First-principles data

We ran DFT-PBEsol on ordered CdS0.2Se0.8 (R-3m) (remark: doubtful) and found that its density of electronic states g(E) within roughly 0.2 eV on either side of the Fermi level is 0.174 states/eV per atom.
When ordered Hf0.5Ti0.5Si (P21/m) is calculated with DFT-PBEsol, the density of electronic states g(E) within roughly 0.2 eV on either side of the Fermi level is 0.274 states/eV per atom.
When CNNb2 (P4/nmm) (-0.8% uniaxial strain along [001]) is calculated with DFT (LDA), the density of electronic states g(E) within roughly 0.2 eV on either side of the Fermi level is 0.417 states/eV per atom.
We ran MS2 on LaPt2GeSn (Pmm2) and found that its density of electronic states g(E) within roughly 0.2 eV on either side of the Fermi level is 0.532 states/eV per atom.
We ran revPBE on CoPd (R-3m) and found that its density of electronic states g(E) within roughly 0.2 eV on either side of the Fermi level is 1.069 states/eV per atom, its mean carrier speed at the Fermi energy is 3.609 10⁵ m/s, its spin polarization P close to the Fermi level is -74.21 % and its largest on-site spin moment is 1.946 Bohr magnetons. When CoPd (phase not stated) is measured, the ordered moment is 2 μB (for Co, neutron diffraction).
We ran optB88-vdW on HfMoS4 (P-6m2) (remark: doubtful) and found that its density of electronic states g(E) within roughly 0.2 eV on either side of the Fermi level is 0.134 states/eV per atom.
We ran AM05 on Ti4CN3 (Cmmm) (-1% biaxial strain in the (100) plane) and found that its density of electronic states g(E) within roughly 0.2 eV on either side of the Fermi level is 0.340 states/eV per atom, its E_strain is 3.548 meV per atom and its average of the two in-plane principal stresses (tension taken as positive) is -6.494 GPa.
We ran DFT-PBE on beta-nickel monoaluminide (-1% biaxial strain in the (110) plane) and found that its density of electronic states g(E) within roughly 0.2 eV on either side of the Fermi level is 0.421 states/eV per atom, its mean carrier speed at the Fermi energy is 6.940 10⁵ m/s, its E_strain is 2.657 meV per atom and its average of the two in-plane principal stresses (tension taken as positive) is -3.403 GPa.